gaseous CoS2⁺, quintet, rearranged, cation of: cobalt disulfide by ωB97M-V//ωB97X-D3(BJ) (remark: the triplet is spin-contaminated, so the true gap may differ much; a ground state's spin is unsure) -> triplet–quintet electronic energy gap, E(triplet) − E(quintet) 0.11 eV
rutile TiO2 with 2 Al for Ti and 1 O vacancy in 16 formula units, lowest arrangement found, (001) film at +1% biaxial strain, space group Cm, the ideal rutile cell's axes a ≤ b, single domain at 0 K and fixed strain by DFT-PBEsol (remark: the same calculation in r2SCAN+rVV10 missed its lab check; the rutile cell can't hold a distortion that may lower it; functionals disagree over twofold along one direction; functionals disagree on whether it's polar; the cell is polar, so this may be a frozen ferroelectric's response; undoped rutile TiO2 comes out much too soft) -> mean zero-frequency dielectric permittivity ε(0) 157, static εr perpendicular to the film surface 167, total (electronic + ionic) dielectric constant along a 152, b-axis static dielectric constant 152, static dielectric tensor component εcc 167